Calculated properties

## 4H-SiC in P63mc, Cl on C's site next to interstitial H, 4H polytype, charge -1, spin 1/2, on the hexagonal site of C, about C1 symmetry, nucleus: C with 4 Si at 1.88 to 1.91 Å, 4.4 Å from the atom with the most spin
DFT-HSE06 results
isotropic ¹³C hyperfine coupling a: 23.1 MHz
axial ¹³C hyperfine coupling b (A∥ = a + 2b): 1.78 MHz
net spin on the atom (in its Voronoi cell): 0.018 electrons
net s spin on the atom (in its PAW sphere): 0.003 electrons
net p spin on the atom (in its PAW sphere): 0.009 electrons